DFT results

[the study of a defect in HSE06 (with r²SCAN+rVV10's lattice and size correction)] orthorhombic O3Sn2Sr (No. 54), substitutional scandium on the tin site: EC − ED (HSE06) = 0.61 eV, acceptor transition level of the defect above the valence band maximum (HSE06) = 2.74 eV, deepest defect level from the nearest band edge (HSE06) = 0.61 eV
[the study of a defect in HSE06 (with r²SCAN+rVV10's lattice and size correction)] Al4SbAs3 (P-43m), Cl on As's site: EC − ED (HSE06) = 0.52 eV, deepest defect level from the nearest band edge (HSE06) = 0.52 eV
[the study of a defect in HSE06 (with r²SCAN's lattice and size correction)] rhombohedral HoKO2 (No. 166), substitutional rhenium on the holmium site (remark: 4f levels left out): EC − ED (HSE06) = 1.38 eV, acceptor transition level of the defect above the valence band maximum (HSE06) = 4.83 eV, deepest defect level from the nearest band edge (HSE06) = 2.08 eV
[the study of a defect in HSE06 (with r²SCAN's lattice and size correction)] ilmenite-type LiNbO3 (R-3), interstitial Na: EC − ED (HSE06) = 0.93 eV, acceptor transition level of the defect above the valence band maximum (HSE06) = 5.16 eV, deepest defect level from the nearest band edge (HSE06) = 0.93 eV